Computed values

crystal, space group, case, theory, remark, result
Ag2HgSiTe4, Pmn2_1, -, "AMSET without the carriers' screening of phonons (r2SCAN's bands fitted to HSE06's, with spin-orbit coupling)", -, "AMSET-calculated hole mobility μh at 600 K 25 cm²/(V s); AMSET power factor S²σ at optimal hole doping at 600 K 6.4 μW/(cm K²); S (AMSET, p = 10¹⁹ cm⁻³, T = 600 K) 299 μV K⁻¹; figure of merit zT at 600 K and optimal hole doping, using an assumed value of κl 0.26; μh (AMSET, 600 K, second-best axis) 15 cm²/(V s); Fröhlich scattering rate for holes in the pristine material at 600 K 136.3 per ps"
Hf2ZrGeO8, I-42m, -, r²SCAN, -, calculated density 8.25 g/cc; E_hull (compound itself excluded from the hull) 11 meV per atom; atomization energy per atom 7.04 eV/atom
LaBi2, C2/m, -, r²SCAN, -, compression modulus 50 GPa
RbSnBi, Pnma, (210) surface, r²SCAN, -, surface formation energy 0.17 J/m^2
Ru2HfSi, Fm-3m, -, HSE06, -, HSE06 Raman shift of the most intense line above 50 cm⁻¹ 255 1/cm; ω_max(Γ) in HSE06 without LO-TO splitting 255 1/cm
KLa5Ti5O18, R3, -, PBEsol, without LO-TO splitting, top zone-centre optical mode 797 1/cm
Co2Ga2GeO8, C2/m, temperature: 300, "Boltzmann equation in PET-MAD, on a structure that the potential relaxed and DFT didn't", -, "coherence fraction κC/κL at 300 K (MLIP, BTE) 1.00 %; relative contribution of four-phonon processes to the scattering of heat-carrying modes at 300 K, from the Boltzmann transport equation with a machine-learned potential 6.0 %; MFP below which phonons contribute 50% of κ_lat at 300 K (ML potential, BTE) 86.9 nm; BTE-calculated a-axis lattice thermal conductivity κL at T = 300 K using a machine learning potential (MLP) 11.64 W/m·K; lattice thermal conductivity along the b axis at 300 K from the Boltzmann transport equation with a machine-learning potential 38.53 W/m·K; lattice thermal conductivity along [001] at 300 K obtained by solving the BTE with MLIP force constants 17.50 W/m·K"
Fe3Pd, P4/mmm, -, r²SCAN, -, net magnetization 2.28 μB/atom
yttrium titanium tantalate, P2/m, (132) surface, r²SCAN, -, surface formation energy 1.09 J/m^2
Be2ClF7, Cc, (310) surface, r2SCAN+rVV10, -, surface formation energy 0.42 J/m^2
Ag7CuI8, F-43m, -, r2SCAN+rVV10, -, shear modulus of elasticity 5 GPa; Young's modulus (Y) 13 GPa
ZnGaON, R3m, -, r²SCAN, -, calculated density 5.93 g/cc; E_hull (compound itself excluded from the hull) 8 meV per atom; atomization energy per atom 4.13 eV/atom
MoAsSe2, P3, -, HSE06, -, calculated E_gap 0.98 eV
YW2O6, Pmc2_1, -, r²SCAN, -, variation of reflectance R with polarisation at 633 nm 16 points; mean imaginary relative permittivity ε″ due to interband transitions in the 800–2500 nm range 21.5; mean absorption cross section per unit volume of a small sphere in water at wavelengths from 700 to 1350 nm 4.9 μm² per μm³; mean absorption cross section per unit volume of a small sphere in water at wavelengths from 400 to 700 nm 50.7 μm² per μm³
ordered Sn0.375Ge0.5Si0.125, Pmn2_1, -, r2SCAN+rVV10, -, calculated density 5.33 g/cc; E_hull (compound itself excluded from the hull) 49 meV per atom; atomization energy per atom 3.88 eV/atom
Be2GeS4, P-42m, "temperature: 300, grain: 20", "Boltzmann equation in PET-MAD, on a structure that the potential relaxed and DFT didn't", -, "average phonon thermal conductivity at 300 K from Boltzmann transport with an ML potential 30.45 W/m·K; κL along the highest-κL direction (BTE, MLIP, 300 K) 34.55 W/m·K; phonon thermal conductivity κph in the direction where it is lowest, from the Boltzmann equation with an ML potential at 300 K 28.40 W/m·K; κL anisotropy (max/min) at 300 K from the phonon BTE with an ML potential 1.22; orientation-averaged phonon thermal conductivity at 300 K excluding phonon-isotope scattering (BTE with MLIP force constants) 33.58 W/m·K; MLIP-predicted mean relative line width of the phonon modes at 300 K from the Peierls-Boltzmann equation 0.50 %"
Sr2MnTiO6, Fm-3m, -, r2SCAN+U, -, μ_0M_s 0.00 T
Ga4ON3, P-43m, (110) surface, r²SCAN, -, work function φ 4.66 eV
lutetium oxyhydride, F-43m, -, r²SCAN, -, shear modulus of elasticity 85 GPa; Young's modulus (Y) 214 GPa
ScWC2, R-3m, -, r²SCAN, -, "minimum over directions of the r2SCAN phonon-limited resistivity ρ at 300 K 67.83 μΩ·cm; ρ_max/ρ_min over crystal directions in r2SCAN 1.07; phonon contribution to the resistivity at 77 K (Ziman formula, r2SCAN meta-GGA) 13.41 μΩ·cm; r2SCAN phonon-limited TCR at 300 K 0.383 % per K; Drude momentum relaxation time at T = 300 K calculated with r²SCAN 2.5 fs; unscreened plasma frequency ωp from the r²SCAN functional 5.22 eV"
Mg2AgIn, P4/mmm, -, r²SCAN, -, shear modulus of elasticity 17 GPa; Young's modulus (Y) 45 GPa
LiZn2Ge, Fm-3m, (111) surface, r²SCAN, perhaps lowered by a distortion, surface formation energy 0.08 J/m^2
GaSbCl6, P2_1/c, -, HSE06+D3, -, formation enthalpy -1.16 eV/atom
NaCu5V2S8, P-42m, (001) surface, r²SCAN, -, surface formation energy 0.15 J/m^2